DFT results

Q: What does r2SCAN give for La2MnAgC [P4/mmm, tetragonal]?
A: The formation energy is -0.24 eV per atom.

Task: estimate the r2SCAN result for CaHf2N3 [P63/mmc].
Answer: formation energy -1.84 eV per atom

Task: estimate the r2SCAN+rVV10 result for tetraphosphorus hexasulfide [P21/m, monoclinic].
Answer: formation energy -0.20 eV per atom
In the lab, P2S3 (phase not stated) shows a formation enthalpy of -19.2 kcal/mol (298 K).

Task: estimate the r2SCAN+rVV10 result for BaSrMgAsP [Cmc21, orthorhombic].
Answer: formation energy -1.27 eV per atom

Task: estimate the r2SCAN result for YPtGe2 [Cmcm, orthorhombic].
Answer: formation energy -0.87 eV per atom

Q: What does r2SCAN give for CaAlPO [Pmc21, orthorhombic]?
A: The formation energy is -2.06 eV per atom.

Q: What does r2SCAN give for W2Co3Ni3 [R32, rhombohedral]?
A: The formation energy is 0.12 eV per atom.

Q: What does r2SCAN+rVV10 give for Sr3PbSe4 [Pmmm, orthorhombic]?
A: The formation energy is -1.95 eV per atom.

Task: estimate the r2SCAN result for SmTbS3 [Pnma, orthorhombic].
Answer: formation energy -2.41 eV per atom

Task: estimate the r2SCAN result for TiMoP [P-62m, hexagonal].
Answer: formation energy -0.99 eV per atom

Q: What does r2SCAN give for ordered ScIn1.5Ga1.5 [Pmmm, orthorhombic]?
A: The formation energy is -0.42 eV per atom.

Task: estimate the r2SCAN+rVV10 result for FrAg4Cl7 [Immm, orthorhombic].
Answer: formation energy -0.95 eV per atom

Q: What does r2SCAN give for Ca2Ag2Au15 [R-3m, rhombohedral]?
A: The formation energy is -0.28 eV per atom.

Q: What does r2SCAN give for CaBi2IrO8 [Cmmm, orthorhombic]?
A: The formation energy is -1.29 eV per atom.

Task: estimate the r2SCAN result for Pd5SnP [P4/mmm, tetragonal].
Answer: formation energy -0.55 eV per atom

Task: estimate the r2SCAN result for Y2Nb3Si4 [P21/c, monoclinic].
Answer: formation energy -0.87 eV per atom

Q: What does r2SCAN give for Ti5V7 [P-3m1, trigonal]?
A: The formation energy is 0.11 eV per atom.

Q: What does r2SCAN+U give for TlAg2NiF8 [P2/m, monoclinic]?
A: The formation energy is -1.75 eV per atom.

Q: What does r2SCAN give for Ac3WO6Cl3 [P63/m, hexagonal]?
A: The formation energy is -3.26 eV per atom.

Task: estimate the r2SCAN+rVV10 result for C8H12I2Se [C2/c].
Answer: formation energy -0.06 eV per atom

Task: estimate the r2SCAN result for DyPdGe [Pmmn, orthorhombic].
Answer: formation energy -1.07 eV per atom

Q: What does r2SCAN give for La6RuRhIr2 [R3, rhombohedral]?
A: The formation energy is -0.59 eV per atom.

Q: What does r2SCAN give for La5ScMg6 [Cmmm, orthorhombic]?
A: The formation energy is -0.09 eV per atom.

Task: estimate the r2SCAN result for Y2Ni3CuAs4 [P-4m2, tetragonal].
Answer: formation energy -0.80 eV per atom